Simulation summary

crystal; space group; system; functional; remark; fault energy [mJ/m²]
hexagonal Zr; P63/mmc; I2 stacking fault on (0001); PBEsol on r²SCAN geometries; not checked against measurements; 207